## Si2H6* scission to SiH3SiH2* + H* on Si-terminated PtSi (011) (axis convention b < a < c) precovered by 5.1 F nm⁻², lateral cell area: 1.58 nm²
harmonic transition-state theory on rev-vdW-DF2 results
remark: this method missed its lab check on clean surfaces' barriers; any barrier to entering the layer is left out
base-10 logarithm of the reaction probability per incident gas molecule at 300 °C, if not blocked by the layer: -3.4

## a Si vacancy with added 2 H near the interface of Si3N4 on Si(001), 1.2 Å into the Si from interface 1
HISS results
remark: one site in one model; the defect moves or rebonds away from this site; includes a wider rearrangement of the stack; not checked against measurements
EB (positive = exothermic binding) from 2 atomic H, same charge +2 on both sides of the reaction: 6.69 eV
EB (positive = exothermic binding) from 2 atomic H, same charge +1 on both sides of the reaction: 7.06 eV

## isolated Au adatom on Rh(111) under 3% biaxial compressive strain
PBEsol results
adatom–Rh bond length (shortest) at the lowest-barrier diffusion transition state: 2.58 Å
zTS − z_top(clean) for the lowest-barrier hop: 2.19 Å
Bader charge at the saddle point of the lowest-barrier hop: -0.13 e
absolute Hirshfeld spin moment of the adatom at the saddle point of the easiest hop: 0.00 Bohr magnetons

## gas-phase ion-pair formation e⁻ + Si(NMe2)(OH) → Si(OH)⁻ + NMe2⁺ (rearranged) + e⁻
PBE0-D3(BJ)//ωB97X-D3(BJ) results
remark: not checked against measurements
thermochemical threshold Eth(0 K): 9.24 eV

## bare Pt(111), C atom (in C4H10AlO; bonded to 3 H and C; one of 2 alike) of the adsorbed product of the step AlMe2(OiPr) → AlMe(OiPr)* + Me*, coverage 0.94 per nm²
PBEsol ΔSCF on r²SCAN+rVV10 geometries results
remark: not checked against measurements; the program warned about the relaxation's electronic state; the product may have lower forms
core-level C 1s binding-energy shift (relative to C bonded to 3 H and C in gaseous AlMe2(OiPr), after adding the adsorbate-free surface's work function): -0.56 eV

## 4H-SiC, Al(Si)–O(C) center, most favourable atomic arrangement for each defect charge
r2SCAN results
remark: not checked against measurements
(0/+1) level relative to the valence band maximum: 2.10 eV
d(ET − EV)/dp, +1/0 level: 20 meV/GPa
pressure coefficient of the (+1/0) transition level relative to the conduction band, as depth below the CBM: -18 meV/GPa

## (111) face of bare aluminum, ordered monolayer of the alcohol C10H5F17O (R-OH → RO* + ½ H2, R = 1H,1H,2H,2H-perfluorodecyl), packing density 3.63 molecules/nm², 1 per supercell
rev-vdW-DF2 results
remark: not checked against measurements; a thicker slab binds a little more weakly
per-molecule reaction energy ΔEr (from the uncoated surface and gaseous reactant, ΔEr < 0 favorable): -1.69 eV
grafting energy per unit area from the vapour onto the ungrafted surface (negative = favourable): -6.1 eV/nm²

## clean rutile SnO2(110), ordered monolayer of the carboxylic acid C13H26O2 (R-COOH → RCOO* + H*, R = dodecyl, H* on a surface anion)
optB88-vdW on rev-vdW-DF2 geometries results
remark: this kind of calculation missed its lab check; sensitive to the slab's thickness; at one density or more, not every molecule is bonded to the surface; at one density or more, protons moved, so the layer isn't quite the equation's product
optimal packing density among 2.33, 3.11 and 4.66 (lowest energy per molecule): 2.33 molecules/nm²

## the gas-phase ion-pair formation e⁻ + ScCl3(NHMe2) → ScCl2(NHMe2)⁺ + Cl⁻ + e⁻
CCSD(T)//ωB97X-D3(BJ) results
remark: not checked against measurements
thermochemical threshold Eth(0 K): 7.89 eV

## amorphous In-Zn-O with In:Zn = 5:1, O atom (bonded to 3 In; 2.31 Å from the defect) at an O vacancy (charge +2; the missing O was bonded to 3 In; nearest metals In at 2.3 Å, In at 2.4 Å, In at 2.4 Å, In at 3.2 Å and In at 3.5 Å)
HSE06 on r²SCAN geometries results
remark: such values missed their lab check; a learned potential made the glass; the sign means little, as η is near 1
¹⁷O quadrupolar coupling constant C_Q: -5.13 MHz

## HfZrO4 in P2_1, point defect Li(Hf), atomically ordered alloy
r2SCAN results
unpaired electron count at charge +1: 0.0
unpaired electron count at charge 0: 1
unpaired electron count at charge -1: 0.0
unpaired electron count at charge -3: 0.0
local magnetic moment on the Li atom in charge state 0, within its PAW sphere: 0.00 Bohr magnetons

## bare α-Al2O3(1-102), ordered monolayer of the phosphonic acid C18H39O3P (R-PO(OH)2 → RPO3H* + H*, R = octadecyl, H* on a surface anion), 2.74 molecules per nm², 2 per cell
r²SCAN+rVV10 on rev-vdW-DF2 geometries results
remark: this kind of calculation missed its lab check; such changes were mostly too negative; protons moved, so the layer isn't quite the equation's product
coating-induced work function change Δφ from the vacuum level shift under flat-band conditions: -0.25 eV

## bare RuAl(110), etch step CF4(g) → CF3 (on 2 Ru) + F (on 1 Al and 1 Ru) (CF4 breaking its C-F bond), 1.00 nm² cell
transition-state theory on rev-vdW-DF2//r²SCAN+rVV10 results
remark: not checked against measurements; its electronic state is in doubt; r2SCAN+rVV10's magnetism here may be an artefact
log10 of the gas-surface reaction rate per open site in s⁻¹ at 1 Torr and 25 °C, gas phase as the initial state: -17.2
log10 of the gas-surface reaction rate per open site in s⁻¹ at 1 Torr and 250 °C, gas phase as the initial state: -8.1
log10 of the gas-surface reaction rate per open site in s⁻¹ at 1 Torr and 600 °C, gas phase as the initial state: -3.0
log10 of the first-order rate constant in s⁻¹ for reaction of the adsorbed reactant at 25 °C: -9.1

## Ta(NMe2)5 adsorbed on fluorinated β-Ga2O3(010), with 2.9 terminal F and 8.7 bridging F per nm², coverage 0.73 per nm², intact
r²SCAN+rVV10 results
remark: partly dissociated, with a bond stretched by over 18%; the surface is metastable, as it has a lower form; a bond of the surface opens
deformation energy of the surface: 2.95 eV
adsorbate distortion energy: 3.16 eV
interaction energy between the distorted adsorbate and distorted surface: -9.08 eV
nonlocal dispersion contribution to the adsorption energy: -1.08 eV

## PbZrO3 in Pbam, point defect Fe(Zr), each chemical potential set to the energy per atom of the pure element
HSE06 results
remark: a hybrid suits this metal reservoir poorly; not checked against measurements
formation energy (charge -4, Fermi level at VBM): 17.89 eV

## LiF in Fm-3m, under uniaxial tension along [111], all other stress components relaxed
r2SCAN results
stored elastic energy at 15% elongation: 79.0 meV atom⁻¹